DFT results

With transition-state theory on rev-vdW-DF2//r²SCAN+rVV10, we obtain for the reaction [C4H7O]* + Hf(NMe2)4 → NMe2* + [C4H7O]Hf(NMe2)3* (Hf(NMe2)4 = tetrakis(dimethylamido)hafnium) at a full inhibitor layer of butanal (bound by butanal → C4H7O* + H*; 3.8 per nm²), less one molecule per cell, on bare C54-TiSi2(001) slab (supercell area 1.57 nm², p_gas = 10 Pa) (remark: not checked against measurements; an unconfirmed saddle; the slab has a lower form; with estimated vibrations) a log10 of the rate constant of the reaction from the adsorbed state in s⁻¹ (250 °C) of -3.9. Calculations on the reaction O-H* + MoCl5 → O-MoCl4* + HCl at a full inhibitor layer of phenylphosphonic acid (bound by PhPO3H2 + OH* → PC6H6O3* + H2O; 3.4 per nm²) on amorphous SiO2 with 4.1 OH per nm² (1.45 nm² cell, gas at 10 Pa) with transition-state theory on rev-vdW-DF2//r²SCAN+rVV10 (remark: not checked against measurements; from a constrained structure, not a true saddle; one patch of a glass that a learned potential made; the slab has a lower form; with estimated vibrations) yield a log10 of the rate constant of the reaction from the adsorbed state in s⁻¹ (400 °C) of -20.7. With transition-state theory on optB88-vdW//r²SCAN+rVV10, we obtain for the reaction O-H* + RuCpEt(CO)2 → O-Ru(C5H5)(CO)2* + C2H6 (RuCpEt(CO)2 = dicarbonyl(cyclopentadienyl)(ethyl)ruthenium) on amorphous Al2O3 with 7.2 OH per nm² (1.11 nm² cell, gas at 10 Pa) (remark: r2SCAN+rVV10 missed its lab check on sticking probabilities; includes a surface proton's move; one patch of a glass that a learned potential made; the saddle may be that of another motion; the slab has a lower form; with estimated vibrations) a log10 of the rate constant of the reaction from the adsorbed state in s⁻¹ (250 °C) of -2.4. Calculations on the reaction Si(nBu)(OH)3 → Si(nBu)(OH)2* + OH* (Si(nBu)(OH)3 = butyltrihydroxysilane) on amorphous HfO2 with 6.7 OH/nm² (supercell area 1.19 nm², p_gas = 10 Pa) with transition-state theory on optB88-vdW//r²SCAN+rVV10 (remark: r2SCAN+rVV10 missed its lab check on sticking probabilities; one patch of a glass that a learned potential made; other bonds change too; with estimated vibrations) yield a log10 of the rate constant of the reaction from the adsorbed state in s⁻¹ (250 °C) of 5.3. With transition-state theory on optB88-vdW//r²SCAN+rVV10, we obtain for the reaction BuPO3H2 → O2P(OH)Bu* + H* (by O-H scission; BuPO3H2 = butylphosphonic acid) on bare W(110) slab (supercell area 1.13 nm², p_gas = 10 Pa) (remark: r2SCAN+rVV10 missed its lab check on sticking probabilities) a log10 of the rate constant of the reaction from the adsorbed state in s⁻¹ (250 °C) of 12.4, a log10 of the reverse rate constant in s⁻¹ (250 °C) of -3.5 and a log10 of the reaction probability per collision (250 °C) of 0.0. With transition-state theory on HSE06-D3(BJ)//r²SCAN+rVV10, we obtain for the reaction [CHO2]* + Hf(NMe2)4 → NMe2* + [CHO2]Hf(NMe2)3 (Hf(NMe2)4 = tetrakis(dimethylamido)hafnium) at a full inhibitor layer of HCOOH (bound by HCOOH + NH2* → CHO2* + NH3; 4.3 per nm²) on NH2/NH-terminated amorphous Si3N4 (4.3 NH2/nm², 4.3 NH/nm²) (supercell area 1.16 nm², p_gas = 10 Pa) (remark: not checked against measurements; an unconfirmed saddle; its edge-sharing tetrahedra may be unusually reactive; one patch of a glass that a learned potential made; other bonds change too; the slab has a lower form; with estimated vibrations) a log10 of the rate constant of the reaction from the adsorbed state in s⁻¹ (250 °C) of 3.0. With transition-state theory on rev-vdW-DF2//r²SCAN+rVV10, we obtain for the reaction HfCl4 → HfCl3* + Cl* at a full inhibitor layer of methanesulfonic acid (bound by MeSO3H → CH3SO3* + ½ H2; 5.7 per nm²) on bare Ru(0001) slab (supercell area 1.57 nm², p_gas = 10 Pa) (remark: not checked against measurements; from a constrained structure, not a true saddle; includes a rearrangement of the surface; the inhibitors move aside, over an unknown barrier; the top may be a constrained point on the way into the layer; with estimated vibrations) a log10 of the rate constant of the reaction from the adsorbed state in s⁻¹ (250 °C) of -1.9. With transition-state theory on rev-vdW-DF2//r²SCAN+rVV10, we obtain for the reaction Hf(OtBu)4 → Hf(OtBu)3* + OtBu* (Hf(OtBu)4 = tetrakis(tert-butoxo)hafnium) on amorphous WO3, OH coverage 4.1 nm⁻² (native WOx model) (supercell area 1.46 nm², p_gas = 10 Pa) (remark: this method missed its lab check on sticking probabilities; a higher saddle may lie on the way; one patch of a glass that a learned potential made; with estimated vibrations) a log10 of the rate constant of the reaction from the adsorbed state in s⁻¹ (250 °C) of 9.6. With transition-state theory on rev-vdW-DF2//r²SCAN+rVV10, we obtain for the reaction aniline → C6H6N* + H* (by C-H scission, on the surface's metal atoms) on Mo(110), with half a layer of O in threefold hollows (2×1) (1.12 nm² cell, gas at 10 Pa) (remark: this method missed its lab check on sticking probabilities; with estimated vibrations) a log10 of the rate constant of the reaction from the adsorbed state in s⁻¹ (250 °C) of 2.7. With transition-state theory on optB88-vdW//r²SCAN+rVV10, we obtain for the reaction Ru(tmm)(CO)3 → C7H5O3Ru* + H* (by C-H scission, and then H2O leaves to the gas; Ru(tmm)(CO)3 = tricarbonyl(trimethylenemethane)ruthenium) at a full inhibitor layer of acetylacetone (enol) (bound by Hacac + OH* → C5H7O2* + H2O; 2.8 per nm²) on wurtzite CoO(0001) with 5.7 bridging OH per nm² (a model of cobalt's native oxide) (1.40 nm² cell, gas at 10 Pa) (remark: not checked against measurements; this method nearly closes the oxide's gap; with estimated vibrations) a log10 of the rate constant of the reaction from the adsorbed state in s⁻¹ (250 °C) of -6.9. With transition-state theory on rev-vdW-DF2//r²SCAN+rVV10, we obtain for the reaction MoO2Cl* + H2 → MoHOCl(OH)* on hydroxylated monoclinic ZrO2(-111), with 4.5 bridging OH per nm², carrying the product of O-H* + MoO2Cl2 → O-MoO2Cl* + HCl (supercell area 1.33 nm², p_gas = 10 Pa) (remark: not checked against measurements; the precursor's own reaction is doubtful; with estimated vibrations) a log10 of the rate constant of the reaction from the adsorbed state in s⁻¹ (250 °C) of -4.5. With transition-state theory on optB88-vdW//r²SCAN+rVV10, we obtain for the reaction Ru(chd)(CO)3 → Ru(chd)(CO)2* + CO* (Ru(chd)(CO)3 = tricarbonyl(1,3-cyclohexadiene)ruthenium) at a full inhibitor layer of butylphosphonic acid (bound by BuPO3H2 → PC4H10O3* + ½ H2; 5.6 per nm²) on bare TiN(100) surface (supercell area 1.78 nm², p_gas = 10 Pa) (remark: not checked against measurements; a surface atom is drawn up, over an unknown barrier; from a constrained structure, not a true saddle; its electronic state is in doubt; with estimated vibrations) a log10 of the rate constant of the reaction from the adsorbed state in s⁻¹ (250 °C) of -72.6.